Simulation summary

r2SCAN+rVV10 gives the etch step *Ta + *F → TaF(g) (the Ta is an adatom, and takes F from the terrace) on Ta(110) with a terrace F coverage of 0.8 nm⁻² (lateral cell area of 1.23 nm²) a Ta-F separation at the saddle point (bond formed in the reaction) of 2.38 Å, a Ta–F distance at the saddle point, shorter of two bonds broken by the reaction of 2.25 Å, a Ta-F interatomic distance at the saddle point, longer of two bonds the reaction breaks of 2.54 Å and a lower bound on the magnitude of the transition-state imaginary frequency of 128 cm^-1.